Relaxed structures from a DFT study of an ordered monolayer of the carboxylic acid C8H8O2 (R-COOH → RCOO* + ½ H2, R = benzyl) on bare Au(111)

They can include metastable forms, forms that only their symmetry keeps from distorting, and reference structures, such as a clean host or a free molecule. Many lattices were held, and may come from another functional. Learned potentials proposed many of the starting structures, and made any amorphous part.

A slab (24 Au, 16 C, 14 H and 4 O atoms), relaxed in rev-vdW-DF2 with the first 12 atoms held:
58
Lattice="5.7987 5.0219 0 -2.8994 5.0219 0 0 0 36" pbc="T T F"
Au 0 1.674 1
Au -1.45 4.185 1
Au 1.45 4.185 1
Au 4.349 4.185 1
Au 0 6.696 1
Au 2.899 6.696 1
Au 0 3.348 3.367
Au 2.899 3.348 3.367
Au -1.45 5.859 3.367
Au 1.45 5.859 3.367
Au 4.349 5.859 3.367
Au 2.899 8.37 3.367
Au -1.444 2.54 5.716
Au 2.872 5.03 5.722
Au 1.421 7.556 5.719
Au 0.01 0.039 5.757
Au 1.438 2.534 5.837
Au -0.021 5.046 5.787
Au 2.91 6.754 8.023
Au -1.429 4.233 8.125
Au 4.37 4.249 8.09
Au 0.029 1.741 8.164
Au 1.516 4.287 8.168
Au 0.058 6.781 8.185
O -0.564 1.72 10.33
O -1.732 3.695 10.3
O 1.28 4.504 10.383
O 0.182 6.514 10.41
C -1.377 2.578 10.804
C 0.654 5.458 10.948
H 3.316 6.2 11.932
H 2.476 3.527 12.002
C 3.716 7.215 12.107
H 2.873 7.908 12.234
C 0.362 5.305 12.442
H -0.431 4.533 12.478
H 0.219 0.765 12.581
H -0.098 6.239 12.79
C 2.481 3.971 13
C -1.222 2.178 13.347
C -0.085 1.367 13.444
C 1.488 4.892 13.363
H 1.345 7.932 13.616
C 3.477 3.625 13.913
H 3.322 8.62 14.378
C -1.596 2.956 14.45
C 0.65 1.337 14.63
C 1.515 5.427 14.661
H -1.37 5.718 14.704
H 0.749 6.146 14.962
C 3.496 4.16 15.202
C -0.858 2.927 15.633
C 2.504 5.064 15.575
C 0.269 2.11 15.728
H 4.287 3.883 15.905
H -1.163 3.549 16.479
H 0.859 2.087 16.647
H 2.505 5.503 16.576

A slab (24 Au, 16 C, 14 H and 4 O atoms), relaxed in rev-vdW-DF2 with the first 12 atoms held:
58
Lattice="-4.3491 7.5328 0 -4.3491 -2.5109 0 0 0 36" pbc="T T F"
Au -4.349 -0.837 1
Au -1.45 -0.837 1
Au -5.799 1.674 1
Au -2.899 1.674 1
Au -7.248 4.185 1
Au -4.349 4.185 1
Au -2.899 -1.674 3.367
Au -4.349 0.837 3.367
Au -1.45 0.837 3.367
Au -5.799 3.348 3.367
Au -2.899 3.348 3.367
Au -4.349 5.859 3.367
Au -2.905 -0.012 5.74
Au -5.795 4.987 5.742
Au -4.338 2.501 5.762
Au -1.448 2.47 5.76
Au -8.666 5.026 5.781
Au -2.926 5.004 5.766
Au -5.801 1.604 8.083
Au -2.842 1.606 8.127
Au -7.234 4.084 8.141
Au -5.764 6.646 8.068
Au -4.283 -0.899 8.177
Au -4.358 4.086 8.175
O -3.147 1.55 10.321
O -7.041 4.328 10.335
O -4.349 -0.398 10.391
O -4.753 4.394 10.395
C -3.937 0.707 10.865
C -5.913 4.588 10.874
H -5.567 1.42 11.946
H -5.716 6.358 11.952
C -4.517 1.167 12.205
C -6.016 5.321 12.215
H -1.17 1.11 12.311
H -3.29 4.916 12.301
H -4.017 2.104 12.487
H -7.075 5.353 12.505
C -5.099 -1.076 13.268
C -3.772 4.714 13.262
C -4.511 0.193 13.355
C -5.165 4.836 13.36
H -1.279 -0.369 14.327
H -6.285 1.77 14.309
C -0.812 0.613 14.393
C -3.019 4.362 14.382
C -3.99 0.615 14.587
C -5.78 4.597 14.597
H -3.539 1.606 14.664
H -6.864 4.698 14.684
C -4.65 -1.467 15.621
C -3.638 4.136 15.615
C -4.062 -0.205 15.715
C -5.024 4.252 15.72
H -0.363 0.391 16.495
H -3.033 3.867 16.485
H -3.648 0.146 16.664
H -5.526 4.071 16.674

A slab (24 Au, 16 C, 14 H and 4 O atoms), relaxed in rev-vdW-DF2 with the first 12 atoms held:
58
Lattice="5.7987 5.0219 0 -2.8994 5.0219 0 0 0 36" pbc="T T F"
Au 0 1.674 1
Au -1.45 4.185 1
Au 1.45 4.185 1
Au 4.349 4.185 1
Au 0 6.696 1
Au 2.899 6.696 1
Au 0 3.348 3.367
Au 2.899 3.348 3.367
Au -1.45 5.859 3.367
Au 1.45 5.859 3.367
Au 4.349 5.859 3.367
Au 2.899 8.37 3.367
Au -1.432 2.517 5.748
Au -0.008 5.06 5.729
Au 2.883 5.056 5.737
Au 1.438 2.525 5.762
Au 5.78 5.032 5.756
Au 1.405 7.562 5.781
Au -1.426 4.236 8.097
Au 1.437 4.287 8.083
Au 4.434 4.284 8.115
Au 2.911 6.803 8.11
Au 0.022 1.787 8.175
Au 0.011 6.779 8.176
O 3.328 4.636 9.967
O 0.297 1.6 10.398
O -0.335 6.31 10.355
C 1.412 1.257 10.907
C 3.778 4.17 11.116
O 1.963 8.625 11.279
H 1.968 5.072 11.839
C 2.727 4.367 12.21
H -2.223 4.835 12.235
H 2.228 3.382 12.285
C -1.525 5.691 12.32
H -0.891 2.278 12.442
H -0.526 5.297 12.547
C -0.271 2.339 13.342
C 0.919 1.599 13.422
C 3.189 4.775 13.582
H 1.992 8.479 13.697
H 1.591 6.205 13.755
C 4.284 4.191 14.232
H -1.59 3.721 14.335
C 2.426 5.725 14.272
C -0.661 3.152 14.405
C 1.691 1.691 14.59
H -0.29 6.126 14.672
C 4.598 4.552 15.544
C 0.122 3.247 15.559
C 2.713 6.056 15.595
C 1.3 2.508 15.651
H 2.569 9.13 16.034
H 2.09 6.785 16.118
C 3.806 5.471 16.236
H -0.187 3.901 16.379
H 1.93 2.58 16.542
H 4.053 5.744 17.264

A slab (28 Au, 16 C, 14 H and 4 O atoms), relaxed in rev-vdW-DF2 with the first 14 atoms held:
62
Lattice="-7.2484 2.5109 0 -5.7987 -5.0219 0 0 0 36" pbc="T T F"
Au -8.698 -3.348 1
Au -5.799 -3.348 1
Au -10.148 -0.837 1
Au -7.248 -0.837 1
Au -4.349 -0.837 1
Au -1.45 -0.837 1
Au -5.799 1.674 1
Au -7.248 -4.185 3.367
Au -11.598 -1.674 3.367
Au -8.698 -1.674 3.367
Au -5.799 -1.674 3.367
Au -2.899 -1.674 3.367
Au -7.248 0.837 3.367
Au -4.349 0.837 3.367
Au -10.127 -2.553 5.737
Au -4.353 -2.562 5.728
Au -5.775 -0.038 5.736
Au -7.251 -2.565 5.756
Au -8.681 -0.011 5.752
Au -2.861 -0.037 5.771
Au -7.212 2.452 5.779
Au -8.672 -3.413 8.141
Au -5.722 -3.422 8.09
Au -10.085 -0.894 8.111
Au -7.204 -0.919 8.131
Au -4.306 -0.947 8.121
Au -5.728 1.541 8.138
Au -1.407 -0.938 8.193
O -5.872 -3.587 10.261
O -9.011 -3.304 10.371
O -1.276 -0.508 10.4
O -5.49 1.522 10.38
C -6.52 -4.491 10.883
C -10.151 -3.364 10.936
H -10.347 -0.877 10.928
H -6.896 -1.815 11.108
H -3.495 -1.108 11.745
C -10.46 -0.712 12.007
C -6.94 -1.768 12.197
H -7.301 0.348 12.181
C -6.574 -4.327 12.393
C -10.162 -3.219 12.451
C -3.435 -1.924 12.469
H -5.593 -4.69 12.755
H -9.195 -3.566 12.845
C -7.158 -0.533 12.813
H -1.526 -0.008 12.786
C -10.391 -1.787 12.898
H -5.155 1.148 12.852
C -6.794 -2.934 12.959
C -3.569 -1.681 13.836
H -3.76 -0.669 14.203
C -7.215 -0.435 14.203
C -10.536 -1.534 14.27
C -6.876 -2.826 14.357
C -3.493 -2.747 14.736
H -7.396 0.531 14.684
H -6.768 -3.728 14.969
H -10.479 -2.367 14.978
C -7.076 -1.592 14.975
H -3.606 -2.568 15.808
H -7.132 -1.536 16.065

A slab (28 Au, 16 C, 14 H and 4 O atoms), relaxed in rev-vdW-DF2 with the first 14 atoms held:
62
Lattice="-2.8994 10.0437 0 -4.3491 -2.5109 0 0 0 36" pbc="T T F"
Au -4.349 -0.837 1
Au -1.45 -0.837 1
Au -2.899 1.674 1
Au -4.349 4.185 1
Au -1.45 4.185 1
Au -5.799 6.696 1
Au -2.899 6.696 1
Au -2.899 -1.674 3.367
Au -4.349 0.837 3.367
Au -1.45 0.837 3.367
Au -5.799 3.348 3.367
Au -2.899 3.348 3.367
Au -4.349 5.859 3.367
Au -2.899 8.37 3.367
Au -2.866 0.015 5.749
Au -1.443 2.528 5.707
Au -4.35 2.554 5.721
Au -4.322 -2.487 5.76
Au -5.814 5.064 5.794
Au -2.923 5.061 5.762
Au -4.345 7.552 5.86
Au -4.356 -0.691 8.145
Au -1.46 -0.667 8.141
Au -2.898 1.78 8.142
Au -1.428 4.205 8.074
Au -4.343 4.258 8.123
Au -5.816 6.847 8.228
Au -2.884 6.755 8.184
O -1.233 -0.678 10.32
O -4.58 3.856 10.305
O -2.515 6.239 10.343
O -6.199 6.735 10.474
C -5.694 3.526 10.817
C -3.026 9.171 10.937
H -3.415 1.525 11.093
H -1.751 4.26 11.857
H -1.174 1.388 12.127
C -3.257 1.937 12.096
C -5.664 2.731 12.126
H -3.314 7.598 12.225
C -3.253 8.693 12.371
H -4.859 5.714 12.465
C -1.995 1.848 12.683
H -4.265 9.003 12.666
C -4.314 2.569 12.77
H -2.036 5.699 12.82
C -5.256 6.166 13.38
C -6.613 6.513 13.454
C -1.772 2.367 13.963
C -4.088 3.054 14.063
H -0.774 2.32 14.406
H -3.358 6.118 14.41
C -4.412 6.403 14.467
H -4.907 3.536 14.604
C -7.093 7.099 14.634
H -0.906 -0.183 14.707
C -2.827 2.955 14.658
C -4.897 6.994 15.635
H -2.668 3.358 15.662
C -6.246 7.345 15.715
H -4.224 7.183 16.474
H -6.644 7.804 16.624

A slab (28 Au, 16 C, 14 H and 4 O atoms), relaxed in rev-vdW-DF2 with the first 14 atoms held:
62
Lattice="-7.2484 2.5109 0 -5.7987 -5.0219 0 0 0 36" pbc="T T F"
Au -8.698 -3.348 1
Au -5.799 -3.348 1
Au -10.148 -0.837 1
Au -7.248 -0.837 1
Au -4.349 -0.837 1
Au -1.45 -0.837 1
Au -5.799 1.674 1
Au -7.248 -4.185 3.367
Au -11.598 -1.674 3.367
Au -8.698 -1.674 3.367
Au -5.799 -1.674 3.367
Au -2.899 -1.674 3.367
Au -7.248 0.837 3.367
Au -4.349 0.837 3.367
Au -4.351 -2.546 5.732
Au -5.809 -0.022 5.735
Au -2.885 -0.024 5.697
Au -10.158 -2.541 5.77
Au -7.219 -2.53 5.796
Au -8.698 -0.055 5.773
Au -7.239 2.487 5.77
Au -8.712 -3.415 8.127
Au -10.161 -0.879 8.127
Au -4.311 -0.867 8.062
Au -1.481 -0.842 8.133
Au -5.837 1.602 8.139
Au -5.81 -3.362 8.178
Au -7.283 -0.869 8.167
O -10.391 -0.917 10.328
O -5.431 -3.435 10.385
O -6.932 -0.742 10.381
O -5.733 1.2 10.361
C -4.272 -3.507 10.913
C -6.128 0.11 10.884
H -3.316 0.647 10.955
H -7.347 -2.916 11.849
H -9.166 0.193 11.827
C -3.363 0.964 12.003
H -5.236 -1.324 12.141
C -5.565 -0.278 12.258
C -11.491 -1.261 12.411
C -8.153 -3.241 12.512
H -11.083 -2.286 12.486
H -5.28 -3.808 12.775
C -4.447 0.572 12.803
C -9.494 0.297 12.863
H -6.415 -0.318 12.961
C -3.411 -2.864 13.29
H -7.862 1.597 13.403
C -8.193 -2.835 13.849
C -8.748 1.065 13.76
C -4.467 0.978 14.145
H -7.412 -2.183 14.251
C -3.806 -2.725 14.629
C -9.244 -3.248 14.667
H -5.302 0.673 14.784
H -4.721 -3.222 14.97
C -1.885 -1.336 15.096
C -3.045 -1.981 15.53
H -9.283 -2.932 15.713
H -1.301 -0.727 15.791
H -3.368 -1.891 16.57

A slab (16 Au, 8 C, 7 H and 2 O atoms), relaxed in rev-vdW-DF2 with the first 8 atoms held:
33
Lattice="-2.8994 5.0219 0 -4.3491 -2.5109 0 0 0 36" pbc="T T F"
Au -4.349 -0.837 1
Au -1.45 -0.837 1
Au -5.799 1.674 1
Au -2.899 1.674 1
Au -2.899 -1.674 3.367
Au -4.349 0.837 3.367
Au -1.45 0.837 3.367
Au -2.899 3.348 3.367
Au -4.346 2.529 5.745
Au -1.439 2.491 5.731
Au -2.912 -0.03 5.787
Au -0.009 -0.005 5.754
Au -5.764 1.645 8.095
Au -2.892 1.671 8.106
Au -4.34 -0.85 8.158
Au -4.318 4.153 8.157
O -4.619 -1.044 10.369
O -1.252 -0.604 10.376
C -0.803 0.453 10.927
H -2.907 1.955 11.072
H -5.167 2.523 11.852
C -3.229 1.611 12.062
C -0.946 0.528 12.442
C -4.515 1.936 12.505
H -4.593 -1.222 12.819
C -2.36 0.869 12.87
H -3.567 4.567 12.857
C -4.942 1.533 13.772
C -2.803 0.46 14.137
H -5.945 1.785 14.123
C -4.08 0.796 14.589
H -2.137 -0.133 14.772
H -4.41 0.468 15.578

A slab (16 Au, 8 C, 7 H and 2 O atoms), relaxed in rev-vdW-DF2 with the first 8 atoms held:
33
Lattice="5.7987 0 0 2.8994 5.0219 0 0 0 36" pbc="T T F"
Au 2.899 1.674 1
Au 5.799 1.674 1
Au 4.349 4.185 1
Au 7.248 4.185 1
Au 1.45 0.837 3.367
Au 4.349 0.837 3.367
Au 2.899 3.348 3.367
Au 5.799 3.348 3.367
Au 4.319 2.487 5.722
Au 5.778 5.001 5.734
Au 8.671 5.008 5.727
Au 7.24 2.514 5.778
Au 2.823 1.611 8.128
Au 5.738 1.636 8.09
Au 4.276 4.126 8.096
Au 7.177 4.134 8.188
O 3.058 1.447 10.331
O 7.361 4.663 10.401
C 3.936 0.695 10.878
H 1.111 0.358 11.538
H 4.929 2.169 11.946
C 4.421 1.228 12.227
C 0.821 0.034 12.542
H 3.536 1.539 12.802
H 5.601 4.072 12.934
C 5.354 0.375 13.039
C 4.612 4.327 13.325
C 7.904 4.992 14.334
C 4.253 3.914 14.612
H 4.028 0.25 14.737
C 2.995 4.249 15.114
H 4.954 3.332 15.215
H 2.706 3.938 16.121

A slab (16 Au, 8 C, 7 H and 2 O atoms), relaxed in rev-vdW-DF2 with the first 8 atoms held:
33
Lattice="-2.8994 5.0219 0 -4.3491 -2.5109 0 0 0 36" pbc="T T F"
Au -4.349 -0.837 1
Au -1.45 -0.837 1
Au -5.799 1.674 1
Au -2.899 1.674 1
Au -2.899 -1.674 3.367
Au -4.349 0.837 3.367
Au -1.45 0.837 3.367
Au -2.899 3.348 3.367
Au -2.882 -0.016 5.74
Au -1.467 2.524 5.742
Au -2.909 5.006 5.748
Au -4.378 2.501 5.786
Au -4.358 -0.839 8.076
Au -2.897 1.622 8.126
Au -4.362 4.141 8.14
Au -5.816 1.609 8.172
O -1.175 -0.629 10.336
O -6.138 1.931 10.381
C -2.948 4.622 10.879
H -1.975 1.828 11.236
H -4.259 2.262 12.1
H -3.798 -1.399 12.23
C -2.302 1.356 12.17
C -4.412 -2.318 12.293
C -3.58 1.616 12.664
C -1.431 0.487 12.845
H -6.759 2.007 12.945
C -3.997 1.026 13.863
C -1.861 -0.099 14.041
H -5 1.218 14.253
C -3.134 0.174 14.553
H -4.095 4.233 14.571
H -3.458 -0.298 15.484
